Simulation summary

According to r2SCAN+SOC, SnZn₂Mg₃ [P4/mmm] has a density of states within about 0.2 eV of the Fermi level of 0.358 states/eV per atom.

At the AM05 level, SnPd [P6₃/mmc] shows a density of states within about 0.2 eV of the Fermi level of 0.465 states/eV per atom and a mean Fermi velocity of 8.141 10⁵ m/s.

According to optB86b-vdW, RhNiAg4 [Pmmm] has a density of states within about 0.2 eV of the Fermi level of 0.786 states/eV per atom, a spin polarisation near the Fermi level of -17.53 % and a largest spin moment on one atom of 0.440 μB.

At the GGA-PBEsol level, ordered NbZr₀.₅Ti₀.₅N₂ [P3m1] shows a density of states within about 0.2 eV of the Fermi level of 0.363 states/eV per atom, a shear modulus (Hill average) of 161.1 GPa, a Young's modulus (Hill average) of 411.0 GPa, an elastic constant C11 of 551.5 GPa, an elastic constant C12 of 182.2 GPa and an elastic constant C13 of 169.5 GPa.

According to r²SCAN, TiYLa₂ [Pmmm] (in the La₂YSc lattice) has a density of states within about 0.2 eV of the Fermi level of 1.375 states/eV per atom, a Drude plasma energy (mean over directions) of 3.063 eV and a resistivity times mean free path, ρλ (mean over directions) of 18.11 10⁻¹⁶ Ω m².

At the r²SCAN level, RhMgSb [F4̄3m] shows a density of states within about 0.2 eV of the Fermi level of 0.553 states/eV per atom and a mean Fermi velocity of 7.582 10⁵ m/s.

According to HISS, Al₂PtMo₅ [P4̄m2] has a density of states within about 0.2 eV of the Fermi level of 0.508 states/eV per atom.

According to GGA-PBEsol, Mo₅Sc [C2/m] (pressurized to 6 GPa) has a density of states within about 0.2 eV of the Fermi level of 0.657 states/eV per atom.

At the r²SCAN level, SrPtGe3 [I4mm] (at 5 GPa) shows a density of states within about 0.2 eV of the Fermi level of 0.305 states/eV per atom.

According to r²SCAN, Ga₂Mg₂BaLi₂ [R3̄m] (in the Li₂BaMg₂Si₂ lattice) has a density of states within about 0.2 eV of the Fermi level of 0.647 states/eV per atom.

According to GGA-PBEsol, ZnInPt₂ [Pmmm] has a density of states within about 0.2 eV of the Fermi level of 0.254 states/eV per atom, a shear modulus (Hill average) of 50.56 GPa, a Young's modulus (Hill average) of 139.0 GPa, a Drude plasma energy (mean over directions) of 6.780 eV, a resistivity times mean free path, ρλ (mean over directions) of 12.19 10⁻¹⁶ Ω m² and a Poisson's ratio (Hill average) of 0.375.

According to HISS, Zr₂InScC₄ [Cmmm] (in the ScInZr₂N₄ lattice) has a density of states within about 0.2 eV of the Fermi level of 0.398 states/eV per atom.

At the SOGGA11 level, WV [P2₁/m] shows a density of states within about 0.2 eV of the Fermi level of 1.003 states/eV per atom, a mean Fermi velocity of 3.878 10⁵ m/s and an energy relative to the Cmmm structure of -2.85 meV/atom.

At the LDA level, Ni₂PtTi [P4/mmm] shows a density of states within about 0.2 eV of the Fermi level of 0.320 states/eV per atom and a mean Fermi velocity of 2.445 10⁵ m/s.

According to OFR2, zeta′-SnAu₅ has a density of states within about 0.2 eV of the Fermi level of 0.274 states/eV per atom.

At the r2SCAN+SOC level, CuV₇ [Im3̄m] shows a density of states within about 0.2 eV of the Fermi level of 1.301 states/eV per atom.

At the r²SCAN level, A15 IrV₃ ((111) biaxial strain, ε = +2.4%) shows a density of states within about 0.2 eV of the Fermi level of 0.548 states/eV per atom, an energy relative to the unstrained cell of 19.35 meV/atom and a mean in-plane stress, positive in tension of 9.302 GPa.

According to r2SCAN+rVV10, Ru [Pm-3n] has a density of states within about 0.2 eV of the Fermi level of 1.266 states/eV per atom.

According to WC, Al₃PdSc₂ [R3̄m] has a density of states within about 0.2 eV of the Fermi level of 0.747 states/eV per atom.

According to r2SCAN+SOC, Ga₅N₂P₂As [R3m] (in the Al₅N₂P₂As lattice) has a density of states within about 0.2 eV of the Fermi level of 0.049 states/eV per atom.

According to GGA-PBEsol, SrMg2In2 [I4/mmm] has a density of states within about 0.2 eV of the Fermi level of 0.444 states/eV per atom.

At the OFR2 level, NiIrCaP₂ [I4̄m2] shows a density of states within about 0.2 eV of the Fermi level of 0.627 states/eV per atom.

At the SOGGA level, VHfN₂ [I4₁/amd] (remark: not the ground state) shows a density of states within about 0.2 eV of the Fermi level of 0.699 states/eV per atom, a spin polarisation near the Fermi level of 36.06 % and a largest spin moment on one atom of 0.733 μB.

According to GGA-PBEsol, Zn₃Cu₂Nb [P4/mmm] has a density of states within about 0.2 eV of the Fermi level of 0.368 states/eV per atom, a shear modulus (Hill average) of 62.17 GPa, a Young's modulus (Hill average) of 163.4 GPa, an elastic constant C11 of 212.2 GPa, an elastic constant C12 of 106.8 GPa and an elastic constant C13 of 129.1 GPa.

At the LDA (VWN) level, AlCd₂ [Cmmm] (in the Zn₂Al lattice) shows a density of states within about 0.2 eV of the Fermi level of 0.281 states/eV per atom.

At the r²SCAN level, Mn4TlAl [Cmmm] shows a density of states within about 0.2 eV of the Fermi level of 0.924 states/eV per atom.

At the r2SCAN+rVV10 level, SrCu2P [I-4m2] shows a density of states within about 0.2 eV of the Fermi level of 0.467 states/eV per atom and a mean Fermi velocity of 4.026 10⁵ m/s.

At the r²SCAN level, Pb5Sn3 [R3m] shows a density of states within about 0.2 eV of the Fermi level of 0.183 states/eV per atom.

According to r2SCAN+rVV10+SOC, InIrY₂ [P4/mmm] has a density of states within about 0.2 eV of the Fermi level of 0.547 states/eV per atom.

According to GGA-PBEsol, VNbC [P2₁/m] has a density of states within about 0.2 eV of the Fermi level of 0.597 states/eV per atom, a Drude plasma energy (mean over directions) of 3.079 eV and a resistivity times mean free path, ρλ (mean over directions) of 15.88 10⁻¹⁶ Ω m².

At the HSE06 level, InNiPdMg [F4̄3m] shows a density of states within about 0.2 eV of the Fermi level of 0.360 states/eV per atom, a mean Fermi velocity of 9.768 10⁵ m/s, a shear modulus (Hill average) of 32.56 GPa, a Young's modulus (Hill average) of 89.32 GPa, an elastic constant C11 of 128.9 GPa and an elastic constant C12 of 109.4 GPa.

At the r²SCAN level, Bi₂La₃Te [Immm] shows a density of states within about 0.2 eV of the Fermi level of 0.371 states/eV per atom.